Computed values

| Compound | Space group | Theory | Result |
|---|---|---|---|
| Sc12C5O | C2/m | r2SCAN | dNN(Sc–C) 2.27 angstrom; dNN(Sc–O) 2.29 angstrom |
| C10H8N4O6V | P21 | r2SCAN+rVV10 | dNN(O–H) 1.00 angstrom; dNN(C–H) 1.08 angstrom; dNN(C–O) 1.23 angstrom; dNN(C–N) 1.33 angstrom; dNN(V–O) 1.59 angstrom |
| MgPd12Bi3 | P4/mmm | r2SCAN | dNN(Mg–Pd) 2.79 angstrom; nearest-neighbour Pd–Pd distance 2.79 angstrom; dNN(Pd–Bi) 2.81 angstrom |
| ordered Cs₂Ge₀.₅Si₀.₅S₃ | Cm | r2SCAN+rVV10 | dNN(Si–S) 2.07 angstrom; dNN(Ge–S) 2.16 angstrom; dNN(Cs–S) 3.42 angstrom |
| Ti-Ta-Pd compound Ti₃TaPd₂ | P4/mmm | r2SCAN | dNN(Ti–Pd) 2.70 angstrom; dNN(Ti–Ta) 2.85 angstrom |
| TaMoSe₄ (tantalum molybdenum selenide) | P6̄m2 | r2SCAN+rVV10 | dNN(Mo–Se) 2.54 angstrom; dNN(Ta–Se) 2.58 angstrom |
| Ac2TeSe2 | P-3m1 | r2SCAN+rVV10 | dNN(Ac–Se) 3.03 angstrom; dNN(Ac–Te) 3.56 angstrom |
| Ba₂Pd₃AuGe₄ (barium palladium gold germanide) | P4̄m2 | r2SCAN | dNN(Pd–Ge) 2.59 angstrom; dNN(Au–Ge) 2.62 angstrom; dNN(Ba–Ge) 3.42 angstrom |
| Y₆Ge₃AsS₂ | C2/m | r2SCAN | dNN(Y–S) 2.85 angstrom; dNN(Y–Ge) 2.87 angstrom; dNN(Y–As) 2.88 angstrom |
| Cu₃GeO₄ | Cm | r2SCAN | dNN(Ge–O) 1.75 angstrom; dNN(Cu–O) 1.88 angstrom |
| CsTl2ZnBr5 | I4/mcm | r2SCAN+rVV10 | dNN(Zn–Br) 2.41 angstrom; dNN(Tl–Br) 3.30 angstrom; dNN(Cs–Br) 3.70 angstrom |
| LaRhPF | P4/nmm | r2SCAN | dNN(Rh–P) 2.38 angstrom; dNN(La–F) 2.57 angstrom |